Calculated properties

Q: What does LAK on r2SCAN geometries give for an In atom (bonded to 5 O; 3.20 Å from the defect) at an O vacancy (charge +2; the missing O was bonded to 3 In; nearest metals In at 1.9 Å, In at 2.2 Å, In at 2.5 Å, In at 3.0 Å and In at 3.2 Å) in amorphous In-Zn oxide (In:Zn = 2:1) (remark: such values missed their lab check, which had only other elements; a learned potential made the glass)?
A: The quadrupole coupling C_Q of ¹¹⁵In is 338 MHz.

Q: What does HSE06 on r2SCAN geometries give for an In atom (bonded to 6 O at 2.06 to 2.33 Å) in amorphous In-Zn-O with In:Zn = 5:1 (quenched structure 6, no defects) (remark: such values missed their lab check, which had only other elements; a learned potential made the glass)?
A: The quadrupole coupling C_Q of ¹¹⁵In is 291 MHz.

Q: What does HSE06 on r2SCAN geometries give for an In atom (bonded to 6 O; 3.52 Å from the defect) at interstitial H (charge +1; as a hydroxyl; nearest metals Zn at 2.4 Å, In at 2.6 Å, Zn at 2.8 Å, Ga at 3.2 Å and Ga at 3.4 Å) in amorphous indium gallium zinc oxide with an atomic ratio of In:Ga:Zn = 3:2:1 (remark: such values missed their lab check, which had only other elements; a learned potential made the glass)?
A: The quadrupole coupling C_Q of ¹¹⁵In is 182 MHz.

Task: estimate the DFT (r2SCAN) result for an In atom (bonded to 5 O at 2.10 to 2.17 Å) in amorphous In-Ga-O with In:Ga = 1:2 (quenched structure 5, no defects) (remark: such values missed their lab check, which had only other elements; a learned potential made the glass).
Answer: quadrupole coupling C_Q of ¹¹⁵In 185 MHz and field-gradient asymmetry η 0.62